| crystal | symmetry | system | theory | remark | Zn 2p core-level shift relative to the perfect crystal [eV] |
|---|---|---|---|---|---|
| IGZO | P2/m | Zn-on-Ga antisite defect adjacent to a Ga-on-Zn antisite defect, Ga and Zn ordered in rows, charge 0, atom: Zn with 5 O at 1.97 to 2.44 Å, part of the defect | PBEsol ΔSCF on r2SCAN geometries | such values missed their lab check, which had only other elements | -0.05 |